the reaction H2* → 2 H* on Ir(211) precovered with 1.8 CH2CHCH2 per nm², 1.09 nm² cell | harmonic transition-state theory on rev-vdW-DF2 (remark: this method missed its lab check on clean surfaces' barriers; it may split as it lands; the saddle is mainly another motion than the bond's breaking) | log10 of the forward rate constant in s⁻¹ (200 °C): 9.7 | log10 of the forward rate constant in s⁻¹ (300 °C): 10.1 | log10 of the forward rate constant in s⁻¹ (400 °C): 10.3
H$_{2}$O$_{2}$* → 2 OH* on N(CH$_{3}$)$_{2}$-precovered Mo(110) (4.5 N(CH$_{3}$)$_{2}$/nm²), surface cell area 1.12 nm² | harmonic transition-state theory on r²SCAN+rVV10//rev-vdW-DF2 (remark: the same calculation in rev-vdW-DF2 missed its lab check on clean surfaces' barriers; the layer rearranges into a higher form than its reference, and a lower one may exist; only an estimate, as no saddle converged) | log10 of the forward rate constant in s⁻¹ (200 °C): 13.0 | log10 of the forward rate constant in s⁻¹ (300 °C): 13.0 | log10 of the forward rate constant in s⁻¹ (400 °C): 13.0 | log10 of the backward rate constant in s⁻¹ (300 °C, per site at unit coverages): -34.7
reaction Ru(EtCp)2* → Ru(EtCp)* + (EtCp)* on Ru(0001) precovered with 3.8 CO per nm², surface cell area 1.59 nm² | harmonic transition-state theory on r²SCAN+rVV10//rev-vdW-DF2 (remark: the same calculation in rev-vdW-DF2 missed its lab check on clean surfaces' barriers; the saddle is mainly another motion than the bond's breaking; may be too fast, as any rise to the separated fragments isn't counted) | log10 of the forward rate constant in s⁻¹ (200 °C): 0.2 | log10 of the forward rate constant in s⁻¹ (300 °C): 2.3 | log10 of the forward rate constant in s⁻¹ (400 °C): 3.9
the reaction CHCHO* + O* → CHCO* + OH* on Rh(100) | harmonic transition-state theory on r²SCAN+rVV10//rev-vdW-DF2 (remark: the same calculation in rev-vdW-DF2 missed its lab check on barriers) | log10 of the forward rate constant in s⁻¹ (200 °C, per site at unit coverages): -4.1 | log10 of the forward rate constant in s⁻¹ (300 °C, per site at unit coverages): -1.1 | log10 of the forward rate constant in s⁻¹ (400 °C, per site at unit coverages): 1.0 | log10 of the backward rate constant in s⁻¹ (300 °C, per site at unit coverages): -2.7